gaseous TaF3(OH), name: trifluoro(hydroxo)tantalum
functional: binary-encounter-Bethe (BEB) theory on G0W0 levels//ωB97X-D3(BJ)
remark: not checked against measurements
Maxwellian-averaged ionization rate coefficient at an electron temperature of 2 eV: 1.8e-16 m³/s
Maxwellian-averaged ionization rate coefficient at an electron temperature of 3 eV: 1.3e-15 m³/s
Maxwellian-averaged ionization rate coefficient at an electron temperature of 5 eV: 8.8e-15 m³/s
Maxwellian-averaged ionization rate coefficient at an electron temperature of 10 eV: 5.2e-14 m³/s